Computed values

formula; symmetry; method; result
C₁₁H₅AuCl₂F₅N; P1̄; r2SCAN+rVV10; "mean Bader basin volume (N) 12.1 Å³; mean Bader basin volume (H) 6.1 Å³; mean Bader basin volume (Au) 18.8 Å³; mean Bader basin volume (C) 9.9 Å³; mean Bader basin volume (Cl) 27.7 Å³; mean Bader basin volume (F) 15.4 Å³"
Pa(HPO₃)₂; P3̄m1; r2SCAN+rVV10; "mean Bader basin volume (Pa) 18.2 Å³; mean Bader basin volume (H) 10.0 Å³; mean Bader basin volume (P) 3.6 Å³; mean Bader basin volume (O) 17.5 Å³"